DFT results

Compound & Space group & Functional & Remark & ΔH$_{mix}$ relative to Zr$_2$AlSb (Pmn21) and Zr$_2$AlP (Pmn21) [meV/atom] \\
\hline
Zr$_4$Al$_2$SbP & Pm & PBE & doubtful: it includes the strain energy of another functional's geometry & 15.71 \\